DFT results

r2SCAN+rVV10 run on initially clean Al(110) after adsorption of 6.7 I atoms per nm², 0.90 nm² surface cell (remark: from a provisional projection) finished: mean I-Al ICOHP for added I bonded to 2 Al = -3.41 eV, ICOBI_avg (I–Al) for added I with 2 I–Al bonds = 0.56